Compound	Space group	System	Theory	Remark	Result
BaSrCa2Li	P4/mmm	-	rMS-RPBEl	-	average volume per atom 50.8 A^3/atom
In3GaAlSb5	Cm	at 4 GPa	HSE06	-	average volume per atom 30.3 A^3/atom
tetragonal ZrTiGe	I4/mmm, no. 139	-	LDA	-	average DOS within approximately ±0.2 eV of the Fermi level 0.969 states/eV per atom
monoclinic Na3CrMo2O6	C2/m, no. 12	-	PBEsol	not the ground state	average volume per atom 10.2 A^3/atom
hexagonal LuTaN2	P6_3/mmc, no. 194	-	r2SCAN	-	cell length a 3.131 Å; lattice parameter c 10.88 Å; ρ_calc 13.80 g/cm^3; mean distance to the closest neighbouring atom 2.249 Å
MgBe2SeS2	Cc	-2.4% uniaxial strain along [001]	PBE0-1/3+SOC	-	theoretical minimum direct energy gap 5.123 eV; energy difference ΔE with respect to the unstrained lattice 3.420 meV/atom; σ (uniaxial, tension positive) -2.559 GPa
SrSc2Se4	Fd-3m	-	PET-OMAD-S (machine-learned potential)	-	C11 50.65 GPa; C12 54.96 GPa; C44 26.09 GPa
monoclinic In5AlGa2N8	Cm, no. 8	-	HSE06	doubtful: it includes the strain energy of another functional's geometry	formation energy referenced to the Cm phases of In5Al3N8 and In5Ga3N8 1.583 meV/atom
tetragonal Ca3SbBrCl2	P4/mmm, no. 123	-	PBEsol	-	vL (polycrystal) 4.518 km s⁻¹; speed of sound (shear waves, polycrystal) 2.653 km s⁻¹; θD^el 282.2 K
tetragonal CsIF	I4/mmm, no. 139	-	HSE06	-	theoretical minimum direct energy gap 3.139 eV
cubic TaRu2In	Fm-3m, no. 225	-	MACE-MPA-0 (machine-learned potential)	-	formation energy per atom -0.33 eV per atom
rhombohedral ZnTlAsSe	R3m, no. 160	-	optB88-vdW	-	formation energy per atom -0.20 eV per atom
tetragonal BaAuZn2Si	I4mm, no. 107	-	SCAN	doubtful: it includes the strain energy of another functional's geometry	formation energy per atom -0.47 eV per atom
hexagonal Be2Nb	P6/mmm, no. 191	-	PBEsol+DMFT	-	largest persistent d-electron local moment in the paramagnet 0.127 μ_B; maximum short-time (τ = 0) d-shell moment 1.768 μ_B; mass enhancement factor 1.106
trigonal NbHf2SiC4	P3m1, no. 156	-	WC	-	average DOS within approximately ±0.2 eV of the Fermi level 0.422 states/eV per atom
tetragonal HfThBr8	I-4m2, no. 119	-	HSE06	-	ρ_calc 5.737 g/cm^3; mean distance to the closest neighbouring atom 2.753 Å; cell length a 8.701 Å; lattice parameter c 8.025 Å; average distance from the Br site to its first coordination shell 2.978 Å
monoclinic ordered Mg0.6Zn0.4O	C2/m, no. 12	-	DD-r2SCANH	-	theoretical energy gap 5.93 eV
NaCd2AlS4	I-42m	on the lattice of NaMg2AlS4	r2SCAN	-	static dielectric constant ε0 7.4
rhombohedral In3Al2P2Sb3	R3m, no. 160	+3% equibiaxial strain in (0001)	PBEsol	-	average volume per atom 29.8 A^3/atom
cubic ordered TaW0.5Mo0.5	Fm-3m, no. 225	-	PBEsol	-	lowest zone-center optical phonon frequency (negative if imaginary) 170.4 cm^-1
tetragonal Al8Ga	I4/mmm, no. 139	-	PBEsol	-	formation energy per atom 0.00 eV per atom
monoclinic SrPbCdO2ICl	Cm, no. 8	-	RS-DDH	-	theoretical minimum direct energy gap 4.588 eV
hexagonal RbKHgP	P6_3mc, no. 186	with the lattice vectors of RbKNaP	rVV10	-	average DOS within approximately ±0.2 eV of the Fermi level 0.745 states/eV per atom
monoclinic Pb2SnZnTe4	Pm, no. 6	-	HSE06	-	theoretical energy gap 1.27 eV
Mo6SnPt	Pm-3	-	HSE12s	-	theoretical energy gap 0.00 eV
orthorhombic YRuIr	Imma, no. 74	-	PBEsol+DMFT	-	largest persistent d-electron local moment in the paramagnet 0.172 μ_B; maximum short-time (τ = 0) d-shell moment 1.564 μ_B; mass enhancement factor 1.136
tetragonal ordered ZnS0.5Te0.5	P-4m2, no. 115	ε = +1.6% along [001], all other strain components zero	DD-PBE0	-	theoretical minimum direct energy gap 1.714 eV
Ta3Nb3As3Sb2P	C2	-2.25% biaxial strain in the (001) plane, other dimensions held	PBEsol	-	energy difference ΔE with respect to the unstrained lattice 25.91 meV/atom; mean in-plane normal stress in the tension-positive convention -10.80 GPa
tetragonal Ag4Si	I-42m, no. 121	-	PET-OMat-S (machine-learned potential)	without LO-TO splitting	maximum zone-center phonon frequency (no LO-TO splitting) 305 cm^-1
tetragonal CdGa2SnAs4	I-42m, no. 121	-	r2SCAN0	-	theoretical energy gap 1.34 eV
triclinic W3Te4S2	P1, no. 1	-	rev-vdW-DF2	doubtful	me* 0.76 m_e
monoclinic Mn3FeAu2C2	Pm, no. 6	-	r2SCAN	-	average DOS within approximately ±0.4 eV of the Fermi level 0.394 states/eV per atom; spin polarisation near the Fermi level -45.83 %; frequency of the highest optical mode at Γ in the computed cell 635.3 cm^-1; largest on-site spin moment 2.859 μ_B; formation energy referenced to the R-3m phases of Mn2AuC and Fe2AuC -3.240 meV/atom